The reaction O-Mn(C5H5)* + H2 → O-MnH* + CpH (co-reactant's ligand exchange; following O-H* + MnCp2 → O-Mn(C5H5)* + CpH; the grafted Mn is bonded to one O and one OH of the surface) on alpha-cristobalite SiO₂ (101) surface, single silanol coverage 4.9 /nm² (1.63 nm² simulation cell) was studied in rev-vdW-DF2//r2SCAN+rVV10 (remark: r2SCAN+rVV10 missed its lab check on barriers; a lower path may exist; a second program differs on some of this step's energies; the reference surface isn't in its lowest form; the reference surface relaxed to a lower form), where its activation barrier from the adsorbed state equals 1.07 eV, its energy of the transition state above the separated reactants equals 1.01 eV, its reverse barrier from the adsorbed products equals 0.63 eV and its overall barrier height, largest energy difference between any state and a later, higher one, counting desorption equals 1.17 eV.